| crystal | space group | theory | result |
|---|---|---|---|
| LaTeI | Pmmn | HSE06 | calculated least direct gap 2.65 eV |
| Ga4Al2O9 | C2/m | HSE06 | calculated least direct gap 4.83 eV; calculated band gap with spin-orbit coupling 4.79 eV |